Calculated properties

We ran r2SCAN on L21 AlCo2Nb (-0.5% uniaxial strain along [001]) and found that its cell volume per atom is 13.1 Å³/atom.